* orthorhombic LaCu₅Au₇ in Imm2: DFT (r2SCAN) mean Bader charge (La) 1.75 e, mean Bader charge (Cu) 0.23 e, mean Bader charge (Au) -0.41 e
* C16H16N2O2S2 in C2/c: r²SCAN+rVV10 mean Bader charge (C) 0.24 e, mean Bader charge (H) 0.07 e, mean Bader charge (O) -1.23 e, mean Bader charge (N) -1.30 e, mean Bader charge (S) 0.01 e
* orthorhombic FrBCl₄ in Pmn2₁: r²SCAN+rVV10 mean Bader charge (Fr) 0.91 e, mean Bader charge (B) 2.04 e, mean Bader charge (Cl) -0.74 e
* monoclinic Cs₃HClF in P2₁/m: r²SCAN+rVV10 mean Bader charge (Cs) 0.83 e, mean Bader charge (H) -0.75 e, mean Bader charge (Cl) -0.86 e, mean Bader charge (F) -0.88 e
* orthorhombic NbIr₆Zn₅ in Cmmm: DFT (r2SCAN) mean Bader charge (Nb) 1.67 e, mean Bader charge (Ir) -0.77 e, mean Bader charge (Zn) 0.59 e
* Na6Si2Se7 in C2/c: r²SCAN+rVV10 mean Bader charge (Na) 0.86 e, mean Bader charge (Si) 2.24 e, mean Bader charge (Se) -1.37 e
* cubic ZrPdPtAl in F4̄3m: DFT (r2SCAN) mean Bader charge (Zr) 1.80 e, mean Bader charge (Pd) -1.14 e, mean Bader charge (Pt) -2.12 e, mean Bader charge (Al) 1.46 e
* Ba2BiRhO6 in Fm-3m: DFT (r2SCAN) mean Bader charge (Ba) 1.60 e, mean Bader charge (Bi) 2.05 e, mean Bader charge (Rh) 1.76 e, mean Bader charge (O) -1.17 e
* triclinic C₁₃H₁₁N₃O₂ in P1̄: r²SCAN+rVV10 mean Bader charge (C) 0.37 e, mean Bader charge (H) 0.14 e, mean Bader charge (O) -1.19 e, mean Bader charge (N) -1.31 e
* monoclinic Sr₂GaSnN in P2₁/m: r²SCAN+rVV10 mean Bader charge (Sr) 1.42 e, mean Bader charge (Ga) 0.15 e, mean Bader charge (Sn) -1.21 e, mean Bader charge (N) -1.79 e
* monoclinic Y₂Ni₃Si₂ in C2/m: DFT (r2SCAN) mean Bader charge (Y) 1.58 e, mean Bader charge (Ni) -0.72 e, mean Bader charge (Si) -0.49 e
* tetragonal La₈Ge₅Te in I4̄: DFT (r2SCAN) mean Bader charge (La) 1.35 e, mean Bader charge (Ge) -1.88 e, mean Bader charge (Te) -1.42 e
* HgPo in Fm-3m: r²SCAN+rVV10 mean Bader charge (Hg) -0.01 e, mean Bader charge (Po) 0.01 e
* trigonal Ba₃ScTi₂O₈ in P3̄m1: r²SCAN+U mean Bader charge (Ba) 1.56 e, mean Bader charge (Sc) 2.00 e, mean Bader charge (Ti) 2.11 e, mean Bader charge (O) -1.36 e
* Cs2CdSn in Cmcm: DFT (r2SCAN) mean Bader charge (Cs) 0.67 e, mean Bader charge (Cd) -0.30 e, mean Bader charge (Sn) -1.05 e
* monoclinic CoSb₂F₈ in C2/m: r²SCAN+U+rVV10 mean Bader charge (Co) 1.57 e, mean Bader charge (Sb) 2.23 e, mean Bader charge (F) -0.75 e